We ran RPBE-D3//r2SCAN+rVV10 on CH₄ adsorbate on OCH₃-modified α-cristobalite SiO₂(101) (OCH₃: 4.9 nm⁻²) (adsorbed as the whole molecule, 0.61 per square nanometre) (remark: not checked against measurements) and found that its adsorption energy (negative if bound) is -0.16 eV.
When MoF₆ on Mo(110) with 10.7 preadsorbed CO per nm² (slab area 1.12 × 10⁻¹⁴ cm² per cell) is calculated with optB88-vdW//rev-vdW-DF2 (remark: the same calculation in rev-vdW-DF2 missed its lab check on clean surfaces), the adsorption energy E_ads (negative = bound) is -0.38 eV and the change in adsorbate binding energy from the clean surface (positive = weakened, negative = strengthened) is 2.43 eV.
We ran RPBE//rev-vdW-DF2 on Al(C₂H₅)₃ adsorbed on the Al-terminated (110) face of Al₃Ti after preadsorption of 2.9 CH₃CH(CH₃)O species per nm² (slab area 1.4 × 10⁻¹⁴ cm² per cell) (remark: the same calculation in rev-vdW-DF2 missed its lab check on clean surfaces; an adsorbed state may be short-lived) and found that its adsorption energy E_ads (negative = bound) is 0.92 eV.
When CH3CH2I adsorbed on Ru(0001) precovered with 1.9 chd per nm² (1.59 nm² cell, chd: 1,3-cyclohexadiene) is calculated with optB88-vdW//rev-vdW-DF2 (remark: the same calculation in rev-vdW-DF2 missed its lab check on clean surfaces), the adsorption energy E_ads (negative = bound) is -1.34 eV.